First-principles data

Calculations on an S atom (in C2H5S; bonded to C, and to 2 Y of the surface) of reacted EtSH (split into C2H5S (on Y) and H (on O)) on hydroxylated (111)-oriented slab of bixbyite Y2O3 with 3.1 bridged OH groups per nm² (coverage 0.52 per nm²) with PBEsol ΔSCF on r²SCAN+rVV10 geometries (remark: not checked against measurements; other products may be lower) yield a S 2p3/2 core-level shift relative to S bonded to H and C in gas-phase ethanethiol of -3.78 eV. Calculations on an S atom (in F3S, which has no bond to the surface; bonded to 3 F) of reacted SF6 (split into F3S (with no bond to the surface) and 3 × F (on Cu)) on bare Cu(100) (coverage 0.99 per nm²) with RPBE ΔSCF on r²SCAN+rVV10 geometries (remark: not checked against measurements; other products may be lower; a charge-transfer final state, so the main line may lie higher) yield a shift in S 2p3/2 core ionisation energy (binding energy plus adsorbate-free surface work function) relative to sulfur attached to 6 F in SF6 gas of -6.85 eV. Calculations on an S atom (bonded to H and C, and to Ti of the surface; donating an H bond to O) of intact adsorbed EtSH on chlorinated rutile TiO2(110), with 2.6 terminal Cl and 2.6 bridging Cl per nm² (coverage 0.87 per nm²) with r²SCAN ΔSCF on r²SCAN+rVV10 geometries (remark: not checked against measurements) yield a S 2p3/2 core-level shift relative to S bonded to H and C in gas-phase ethanethiol of 0.20 eV, an initial-state part of the S 2p3/2 shift (relative to S bonded to H and C in gaseous EtSH) of 2.18 eV and a final-state (screening) part of the S 2p3/2 shift (relative to S bonded to H and C in gaseous EtSH) of -1.98 eV. With r²SCAN ΔSCF on r²SCAN+rVV10 geometries, we obtain for an S atom (bonded to 4 Mo of the surface) of reacted SF4 (split into S (on Mo) and 4 × F (on Mo)) on clean Mo(110) (coverage 0.89 per nm²) (remark: not checked against measurements; other products may be lower) a shift in S 2p3/2 core ionisation energy (binding energy plus adsorbate-free surface work function) relative to sulfur attached to 4 F in SF4 gas of -11.20 eV, a sulfur 2p3/2 chemical shift (initial-state part, relative to sulfur bonded to 4 F in SF4 vapour, after adding the work function of the surface without adsorbates) of -6.55 eV and a final-state (FS) term of the S 2p3/2 CLS (ref. S bound to 4 F in SF4 gas, adsorbate-free surface WF added) of -4.65 eV. Calculations on an S atom (in SH; bonded to H, and to Ga of the surface; accepting an H bond from O) of the adsorbed product of the step OH* + H2S → SH* + H2O on hydroxyl-covered β-Ga2O3(010) slab with 5.8 terminal and 5.8 bridging OH per nm² of surface (coverage 0.73 per nm²) with HSE06 ΔSCF on r²SCAN+rVV10 geometries (remark: not checked against measurements; the product may have lower forms) yield a sulfur 2p3/2 core-electron binding energy shift (ΔCEBE) from S bonded to 2 H in gaseous H2S of -2.90 eV. Calculations on an S atom (in SH; bonded to H, and to Ga of the surface) of the adsorbed product of the step H2S → SH* + H* (H2S dissociates at a bond to H) on bare GaAs (110) substrate (coverage 0.74 per nm²) with r²SCAN ΔSCF on r²SCAN+rVV10 geometries (remark: not checked against measurements; the product may have lower forms) yield a sulfur 2p3/2 core-electron binding energy shift (ΔCEBE) from S bonded to 2 H in gaseous H2S of -3.88 eV, a S 2p3/2 initial-state shift vs. S bound to 2 H in H2S(g) of -0.74 eV and a S 2p3/2 final-state shift (screening part only) vs. S bonded to 2 H in H2S(g) of -3.14 eV.